First-principles data

## TiCo5 (Cmmm, No. 65)
DFT (r2SCAN) results
density: 8.31 g/cm³
cohesive energy: 4.79 eV/atom
states at Fermi level: 0.63 per eV per atom

## Pr3NiGa (Pmc21, No. 26)
DFT (r2SCAN) results
density: 6.91 g/cm³
energy above competing phases: 46 meV/atom
states at Fermi level: 1.10 per eV per atom

## La2Ga2Se (R-3m), (01-15) surface
r²SCAN+D4 results
surface energy: 0.94 J/m2

## Mn3Al10 (P63/mmc)
DFT (r2SCAN) results
bulk modulus: 102 GPa

## (041)-oriented RbLuZnSe3 surface (Cmcm, No. 63)
DFT (r2SCAN) results
surface energy: 0.41 J/m2

## HfTiN2 (P63/mmc, No. 194), temperature: 300, grain: 20
hybrid DFT (HSE06) results
share of the heat-carrying phonons' scattering that is by four-phonon collisions at 300 K by the Boltzmann equation in HSE06: 4.0 %
free path beyond which half of the heat is carried at 300 K by the Boltzmann equation in HSE06: 82.7 nm

## Na2Ni3O6 (C2/m), temperature: 300
Boltzmann equation in the hybrid HSE06 results
remark: without scattering by spins
mean lattice thermal conductivity at 300 K by the Boltzmann equation in HSE06: 11.59 W/(m K)
lattice thermal conductivity in its worst direction at 300 K by the Boltzmann equation in HSE06: 4.18 W/(m K)
ratio of the best direction's lattice thermal conductivity to the worst's at 300 K by the Boltzmann equation in HSE06: 3.73

## Mg3Al2Se6 (R3, No. 146)
DFT (r2SCAN) results
electronic permittivity by r2SCAN: 4.65

## CaGeF6 (Fm-3m, No. 225)
hybrid DFT (HSE06) results
calculated least direct gap: 8.79 eV
calculated band gap with spin-orbit coupling: 8.78 eV

## MgCu4Sn-type YMgNi4
DFT-PBEsol results
calculated band gap: 0.00 eV

## Zr5Si2As2 (Cmce, No. 64)
DFT (r2SCAN) results
net moment: 0.00 μB/atom

## YbH2 (Pnma)
DFT (r2SCAN) results
lattice thermal conductivity in its best direction at 300 K by the Boltzmann equation in r2SCAN: 10.41 W/(m K)

## Ag2SnTe2Se (Cmc21, No. 36), gap: G0W0, wavelength: 248, thickness: 500
r²SCAN with independent particles and G0W0's gap, where absorption reaches 1 per μm results
photon energy at which absorption reaches 1 per μm: 0.47 eV

## Ti2NbSn (Cmcm)
DFT (r2SCAN) results
ratio of the second-greatest to the greatest of the three principal plasma energies: 0.99
share of sunlight that a flat surface absorbs: 44 %
transmittance of daylight through a film 10 nm thick: 21 %
plasmonic quality −ε1/ε2 at 633 nm: 0.00
reflectance at 633 nm: 53 %
contrast of the reflectance between polarisations at 633 nm: 5 points

## Tb3In5S12 (P21/m, No. 11)
hybrid DFT (HSE06) results
electronic permittivity: 6.70
lowest optical vibration at Γ: 20 cm⁻¹
highest vibration at Γ, with the longitudinal shift: 377 cm⁻¹

## zircon-type NdVO4
Boltzmann equation in r²SCAN results
share of the lattice thermal conductivity that is tunnelling between modes at 300 K by the Boltzmann equation in r2SCAN: 3.00 %
ratio of the best direction's lattice thermal conductivity to the worst's at 300 K by the Boltzmann equation in r2SCAN: 1.32
lattice thermal conductivity in its worst direction at 300 K by the Boltzmann equation in r2SCAN: 8.33 W/(m K)
mean width of the phonons, as a share of their frequency, at 300 K by the Boltzmann equation in r2SCAN: 1.90 %
mean lattice thermal conductivity in r2SCAN at 300 K: 9.2 W/(m K)

## ScGaO3 (P63cm, No. 185)
PBE0 results
calculated least direct gap: 5.80 eV
density: 4.98 g/cm³
energy above competing phases: 3 meV/atom

## Cs2AgZn2 (R-3m), (0001) surface
DFT (r2SCAN) results
work function: 2.31 eV

## BaY2O4 (Pnma, No. 62)
DFT (r2SCAN) results
density: 5.77 g/cm³
energy above competing phases: -29 meV/atom
cohesive energy: 6.67 eV/atom

## LTT La2CoO4
DFT (r2SCAN) results
largest atomic moment: 2.38 μB
magnetisation: 0.00 T
lead of parallel spins over the best other order: -101 meV per magnetic atom
experiment: La2CoO4 (phase not stated): ordered moment 2.9 μB (single crystal, for Co, same in both magnetic phases, not corrected for zero-point reduction, neutron diffraction)

## bct Sn (I4/mmm, No. 139)
Meep, on r²SCAN results
wire grid's extinction ratio at 193 nm: 1.5 dB
wire grid's transmittance at 193 nm: 31 %

## Sc2SiS (R-3m, No. 166), temperature: 300, grain: 20
Boltzmann equation in r²SCAN results
mean width of the phonons, as a share of their frequency, at 300 K by the Boltzmann equation in r2SCAN: 0.66 %
share of the lattice thermal conductivity that is tunnelling between modes at 300 K by the Boltzmann equation in r2SCAN: 0.68 %

## Li4Mn3Fe(BO3)4 (P1)
r²SCAN+U results
volume: 9.9 Å³/atom

## CuZn2GaS4 (I-42m, No. 121)
DFT (r2SCAN) results
density: 4.27 g/cm³
energy above competing phases: 3 meV/atom
cohesive energy: 3.53 eV/atom